PBEsol predicts that cubic Ti-Fe-Au compound TiFe<sub>4</sub>Au (#216) (remark: doubtful) has an a-axis length of 6.671 Å.

r²SCAN predicts that the As<sub>i</sub><sup>0</sup> defect in orthorhombic Y<sub>5</sub>Ni<sub>2</sub>As (yttrium nickel arsenide) (#69) (32-atom cell, from the pure elements) has a formation enthalpy of -2.0 eV.

r²SCAN predicts that cubic Hf-Zr-Mo-Ir compound HfZrMoIr (#216) has a ΔE<sub>f</sub> of -0.6 eV/atom.

MACE-MPA-0 (machine-learned potential) gives trigonal In<sub>3</sub>Al<sub>2</sub>GaSb<sub>6</sub> (indium aluminum gallium antimonide) (#157) a v<sub>L</sub> (polycrystal) of 3.791 km s⁻¹, a v<sub>t</sub> (polycrystal) of 2.039 km s⁻¹ and a Debye temperature from elastic wave velocities of 211.5 K.

vdW-DF-cx gives Ru2CuAl3 (Cmmm) (remark: doubtful: it includes the strain energy of another functional's geometry) a ΔE<sub>f</sub> of -0.6 eV/atom.

SG4 gives the tetragonal Nb-Ir-Rh compound Nb<sub>5</sub>Ir<sub>4</sub>Rh (101) surface (#123) (11.2 Å film) a WF of 4.1 eV.

r²SCAN predicts that the Y<sub>Mg</sub><sup>0</sup> defect in tetragonal MgLa<sub>2</sub>YO (magnesium lanthanum yttrium oxide) (#123) (40-atom cell) has an average outward displacement of the defect's nearest neighbors of 0.004 Å and a displacement d<sub>max</sub> of the most displaced host atom of 0.039 Å.

mBEEF gives the C<sub>i</sub><sup>0</sup> defect in tetragonal Hf-Ru-Ga compound HfRuGa<sub>5</sub> (#123) (28-atom cell, from the pure elements) (remark: doubtful: it includes the strain energy of another functional's geometry) a formation enthalpy of 1.5 eV.

rev-vdW-DF2 predicts that the As<sub>S</sub> defect (site 2 of 2) in trigonal TaW<sub>3</sub>S<sub>2</sub>Se<sub>6</sub> (#156) (1 in 6) has a ΔE<sub>sub</sub> of 2.0 eV.

r²SCAN gives HfZrTi2Mn2Ru2 (P-4m2) (remark: doubtful) a magnetic moment of 0.2 μB per atom.

MACE-MPA-0 (machine-learned potential) gives hexagonal Pd-In compound Pd<sub>3</sub>In (#194) an elastic modulus C<sub>44</sub> of 37.96 GPa, a Poisson's ratio (Hill) of 0.349, a v<sub>L</sub> (polycrystal) of 4.175 km s⁻¹, a v<sub>t</sub> (polycrystal) of 2.010 km s⁻¹ and a Debye temperature from elastic wave velocities of 263.8 K.

MACE-MPA-0 (machine-learned potential) gives TiMn2Ga5 (I4/mmm) a lowest optical phonon frequency at Γ (imaginary shown as negative) of 96.12 1/cm.

r²SCAN gives the Pt<sub>Nb</sub> defect in Cr3Si-type Nb<sub>3</sub>Si (1 in 24) a ΔE<sub>sub</sub> of -1.3 eV.

BLYP gives a neutral Ti interstitial in Ti9VSi6 (P312) (32-atom cell, from the pure elements) (remark: doubtful: it includes the strain energy of another functional's geometry) a formation enthalpy of 3.1 eV.

optB88-vdW predicts that the Ni<sub>Sb</sub><sup>0</sup> defect (5-fold site) in tetragonal La<sub>2</sub>Pd<sub>4</sub>NiSb<sub>3</sub> (lanthanum palladium nickel antimonide) (#115) (30-atom cell, from the pure elements) (remark: doubtful: it includes the strain energy of another functional's geometry) has a formation enthalpy of 1.9 eV.

SG4 predicts that the Si<sub>In</sub> defect (8-fold site) in monoclinic Sr-Mg-In compound Sr<sub>3</sub>Mg<sub>2</sub>In<sub>9</sub> (#12) (1 in 18) has an electronic density of states near the Fermi level (within about 0.4 eV) of 0.398 states/eV per atom.

optB88-vdW gives the N<sub>i</sub><sup>0</sup> defect in hexagonal La<sub>2</sub>PdAgGe<sub>2</sub> (lanthanum palladium silver germanide) (#187) (24-atom cell, from the pure elements) (remark: doubtful: it includes the strain energy of another functional's geometry) a formation enthalpy of -1.0 eV.

r²SCAN predicts that the rhombohedral Y<sub>2</sub>PTe (11-20) surface (#166) (8.1 Å film) has a surface formation energy of 1.2 J/m².

r²SCAN predicts that rhombohedral In<sub>5</sub>Ga<sub>3</sub>P<sub>4</sub>As<sub>4</sub> (#160) has a calculated largest gap near E<sub>F</sub> of 0.333 eV and a calculated ε(lowest unoccupied) − ε(highest occupied) of 0.333 eV.

HSE06+D3(BJ) predicts that trigonal GaAlTeSe (#156) has a calculated largest gap near E<sub>F</sub> of 1.399 eV and a calculated ε(lowest unoccupied) − ε(highest occupied) of 1.399 eV.

HSE06 gives a neutral Mg interstitial in Mg2HgZnTe4 (Pm) (32-atom cell, from the pure elements) (remark: doubtful: it includes the strain energy of another functional's geometry) a formation enthalpy of -0.2 eV.

r²SCAN predicts that orthorhombic Ba<sub>4</sub>La<sub>4</sub>SbAs<sub>3</sub> (#38) has an incompressibility of 37 GPa.

r²SCAN+rVV10 predicts that orthorhombic Sc<sub>6</sub>Rh<sub>5</sub>Ge (scandium rhodium germanide) (#71) has a cell volume per atom of 17 A^3/atom.

r²SCAN gives triclinic In<sub>2</sub>AlAsSb<sub>2</sub> (#1) a median optical excitation energy of 3.491 eV.

HISS predicts that the (100) surface of orthorhombic Hf<sub>2</sub>AlSi<sub>2</sub> (hafnium aluminum silicide) (#71) (5.7 Å film) has a WF of 4.4 eV.

SOGGA predicts that a slab cut parallel to the (100) plane of Co-Au-Zn compound CoAu<sub>2</sub>Zn<sub>5</sub> (about 8 Å thick (on the ordered crystal's own axes), with Ag for the outermost Au) has a magnetic moment of 0.0 μB per atom.

LDA gives the V<sub>Ba</sub><sup>0</sup> defect in tetragonal BaAu<sub>2</sub>O<sub>2</sub> (barium gold oxide) (#141) (30-atom cell, from the pure elements) (remark: doubtful: it includes the strain energy of another functional's geometry) a formation enthalpy of 6.1 eV.

r²SCAN predicts that the (100) surface of triclinic Li<sub>2</sub>TlMnBr<sub>6</sub> (lithium thallium manganese bromide) (#2) (20.8 Å film) has a maximum local spin moment of 3.941 μ_B.

r²SCAN predicts that V substituting for Mn in Ti2MnFePt2Ga2 (P-4m2) (1 in 4) (remark: doubtful) has a ΔE<sub>sub</sub> of -0.4 eV.

r²SCAN+rVV10 gives N substituting for O (site 2 of 2) in ReO2F3 (P21/c) (1 in 16) a ΔE<sub>sub</sub> of 4.5 eV.

BEEF-vdW gives the Ba<sub>Sr</sub> defect (next to 8 Ag and 4 Zn) in orthorhombic Sr-Ag-Zn compound Sr<sub>2</sub>Ag<sub>3</sub>Zn (#69) (1 in 12) (remark: doubtful: it includes the strain energy of another functional's geometry) a ΔE<sub>sub</sub> of 0.0 eV.

SG4 predicts that the Hg<sub>Zn</sub> defect (site 1 of 2) in orthorhombic Mg<sub>2</sub>CdZn<sub>2</sub>O<sub>5</sub> (magnesium cadmium zinc oxide) (#44) (1 in 10) has a calculated largest gap near E<sub>F</sub> of 0.783 eV and a calculated ε(lowest unoccupied) − ε(highest occupied) of 0.783 eV.